Simulation summary

Within PBEsol0, Ge2 Se1 Te1 (#166) is found to have a calculated smallest direct gap of 0.883 eV.

Within HSE06@PBE, Cd1 Cl6 Cs2 Sn1 (#123) is found to have a calculated smallest direct gap of 1.847 eV.